{"formula": "single Co adatom on Cu(111) with Mn in a quarter of its top layer", "xc": "GGA-PBEsol", "remark": "the added element's arrangement is assumed", "distance to the nearest Mn atom (at its lowest site) [Å]": 2.14, "height above the clean surface's outermost atom (at its lowest site) [Å]": 1.59, "Bader charge (at its lowest site) [e]": 0.04, "magnitude of its Hirshfeld spin moment (at its lowest site) [μB]": 1.95}